First-principles data

We ran HSE06 on palladium replacing vanadium (Pd_V) in zircon-type LuVO4 (1 in 6) and found that its calculated gap between filled and empty levels is 1.988 eV, its net spin moment of the cell is 1 μB and its largest spin moment on one atom is 0.282 μB. We ran HSE06 on lanthanum replacing titanium (La_Ti) in TiGaF5 [C2/c, monoclinic] (1 in 4) and found that its calculated gap between filled and empty levels is 0.670 eV, its net spin moment of the cell is 1 μB and its largest spin moment on one atom is 0.624 μB. When a neutral V vacancy in BaV2O6 [C2/m] (27-atom cell) is calculated with HSE06, the calculated gap between filled and empty levels is 0.622 eV, the net spin moment of the cell is 1 μB and the largest spin moment on one atom is 0.660 μB. When neutral hydrogen at an interstitial site (H_i) in Zn2CdTe3 [Cmc21, orthorhombic] (36-atom cell) is calculated with DD-RSH-CAM, the calculated gap between filled and empty levels is 1.002 eV, the net spin moment of the cell is 1 μB and the largest spin moment on one atom is 0.318 μB. When a neutral aluminum monovacancy (V_Al) (next to 2 As and 2 Sb) in Ga5Al3As2Sb6 [Pm, monoclinic] (32-atom cell) is calculated with r2SCAN, the calculated gap between filled and empty levels is 0.000 eV. We ran HSE06 on lead replacing germanium (Pb_Ge) (site 3 of 3) in K2Cu3Ge5O14 [P-1, triclinic] (1 in 5) and found that its calculated gap between filled and empty levels is 2.484 eV, its net spin moment of the cell is 3 μB and its largest spin moment on one atom is 0.756 μB. When Ta2Nb3V2N7 [P3m1] is calculated with revTPSS, the calculated gap between filled and empty levels is 0.000 eV. When tantalum replacing copper (Ta_Cu) in stannite-type Cu2ZnGeTe4 (1 in 8) is calculated with HSE06, the calculated gap between filled and empty levels is 0.000 eV. When a neutral antimony monovacancy (V_Sb) in In5Ga3P6Sb2 [Fmm2, orthorhombic] (32-atom cell) is calculated with HSE06, the calculated gap between filled and empty levels is 0.000 eV. When titanium replacing gadolinium (Ti_Gd) in M-GdTaO4 (1 in 4) is calculated with HSE06, the calculated gap between filled and empty levels is 2.732 eV, the net spin moment of the cell is 22 μB and the largest spin moment on one atom is 6.842 μB. We ran r²SCAN+rVV10 on a neutral niobium-on-gallium antisite defect (Nb_Ga) in Nb2Co2GaBi [I-42d, tetragonal] (24-atom cell) and found that its calculated gap between filled and empty levels is 0.000 eV. We ran DSH on selenium replacing iodine (Se_I) (site 3 of 4) in Cs2HgI4 [P21, monoclinic] (1 in 16) and found that its calculated gap between filled and empty levels is 2.723 eV, its net spin moment of the cell is 1 μB and its largest spin moment on one atom is 0.575 μB.